We ran r2SCAN meta-GGA on Ga2CoFe5 [Pbam, no. 55] and found that its largest atomic moment is 2.72 μB, its magnetisation is 1.72 T, its size of the spin polarisation at Fermi level is 1 % and its lead of parallel spins over the best other order is 135 meV per magnetic atom.
We ran r2SCAN meta-GGA on Ta2CuO6 [P42/mnm, no. 136] and found that its largest atomic moment is 0.72 μB, its magnetisation is 0.00 T and its lead of parallel spins over the best other order is -16 meV per magnetic atom.
We ran HSE06 hybrid DFT on MoSc3O6 [Ia-3, no. 206] and found that its largest atomic moment is 1.71 μB, its magnetisation is 0.00 T and its lead of parallel spins over the best other order is -9 meV per magnetic atom.
When Mo2VTi2 [R-3m, no. 166] is calculated with r2SCAN meta-GGA (remark: the magnetic order is undecided), the largest atomic moment is 0.30 μB, the magnetisation is 0.09 T and the size of the spin polarisation at Fermi level is 0.00 %.